Computed values

When TiCoGe (P-62m, hexagonal) is calculated with r²SCAN, the nearest neighbours (Co–Ge) is 2.38 Å and the nearest neighbours (Ti–Ge) is 2.61 Å. We ran r2SCAN+rVV10 on BaPbSn2Se4 (P2/m, monoclinic) and found that its nearest neighbours (Sn–Se) is 3.01 Å, its nearest neighbours (Pb–Se) is 3.13 Å and its nearest neighbours (Ba–Se) is 3.18 Å.